First-principles data

AM05 predicts that HgSnSe (space group Cmme) has a R(589 nm) of 58.77 %, a 589 nm refractive index of 4.400, an extinction coefficient at 589 nm of 3.679, a 193 nm refractive index of 0.995 and an extinction coefficient at 193 nm of 1.571.